Computed values

Task: estimate the rSCAN result for WMoSe<sub>2</sub>Te<sub>2</sub> in P-6m2 (biaxial ε<sub>∥</sub> = -0.75%, (0001) plane).
Answer: hole mass (harmonic mean over directions) 0.642 m_e

Task: estimate the PBE+U result for BaVGe<sub>2</sub>O<sub>7</sub> in Cmcm.
Answer: largest spin moment on one atom 1.070 μB

Q: What does GFN1-xTB (tight binding) give for HfTi<sub>4</sub>N<sub>5</sub> in R-3m (biaxial ε<sub>∥</sub> = +1%, (0001) plane)?
A: The volume is 9.5 Å³ per atom.

Task: estimate the PBE+D3(BJ) result for W<sub>3</sub>MoS<sub>8</sub> in P-6m2 (biaxial ε<sub>∥</sub> = -0.75%, (0001) plane).
Answer: energy relative to the unstrained cell 1.842 meV/atom and mean in-plane stress, positive in tension -2.292 GPa

Task: estimate the DFT (PBEsol) result for ScAu<sub>2</sub>FeO<sub>4</sub> in C2/m.
Answer: largest spin moment on one atom 3.748 μB

Task: estimate the rSCAN result for wurtzite AlAs in P63mc.
Answer: calculated band gap 2.11 eV
Measurements on AlAs (zincblende, F-43m) find a band gap of 2.15 eV (298 K).

Q: What does LAK give for GaNbC2 in P63mc (+3% biaxial strain in the (11-20) plane)?
A: The calculated smallest direct gap is 0.966 eV.

Task: estimate the DFT (PBEsol) result for CdSnPAs in R3m (-2.4% uniaxial strain along [0001]).
Answer: volume 26.5 Å³ per atom

Q: What does SevenNet-0 (machine-learned potential) give for K<sub>3</sub>NaW<sub>2</sub>O<sub>6</sub> in P-3 (remark: without LO-TO splitting)?
A: The top optical phonon is 824 cm⁻¹.

Task: estimate the DFT (PBEsol) result for Ag<sub>3</sub>Zn<sub>3</sub>AlSn in Pm.
Answer: volume 17.3 Å³ per atom

Task: estimate the PET-MAD-S 1.6 (machine-learned potential) result for vanadium disilicide (VSi<sub>2</sub>) in I4/mmm.
Answer: lowest optical phonon at the zone centre (negative if imaginary) 341.4 cm⁻¹

Q: What does DFT (PBE) give for Sc<sub>2</sub>FeBiO<sub>6</sub> in R3 (remark: doubtful)?
A: The mean electron mass is 3.85 electron masses.

Task: estimate the PET-OMat-S (machine-learned potential) result for sodium trifluoromanganate (NaMnF<sub>3</sub>) in Pm-3m.
Answer: bulk modulus 64 GPa

Task: estimate the PBE+U result for LiFe<sub>5</sub>O<sub>4</sub>F<sub>8</sub> in Cmmm.
Answer: net moment 0.28 μB per atom

Task: estimate the r²SCAN+D3(BJ) result for Al<sub>4</sub>Se<sub>3</sub>S in P3m1.
Answer: hole mass (harmonic mean over directions) 0.550 m_e, shear modulus (Hill average) 19.11 GPa, Young's modulus (Hill average) 47.77 GPa, elastic constant C11 104.7 GPa and elastic constant C12 28.26 GPa

Task: estimate the SCAN result for Li2Pb2Mg2O5 in P-3m1.
Answer: calculated band gap 0.34 eV